[RPBE+D4] interstitial F at the coincidence interface of Pnma NiSi(010) with two sheets of graphene, one solute atom per 1.13 nm², matched at 4:21 surface cells, rotated by 12.6°, graphene strained by 2.4% and 1% (remark: not checked against measurements; an idealized interface, with no sites tried inside the graphene): energy of the solute at its most stable segregation site minus that at an interstitial site in bulk NiSi = -5.25 eV
[r2SCAN] interstitial N at the (011) twin boundary in MnP-type NiSi, most stable interstitial site, one solute atom per 0.66 nm² (remark: not checked against measurements): energy of the segregated solute minus that of the solute at an interstitial site in bulk NiSi = -0.25 eV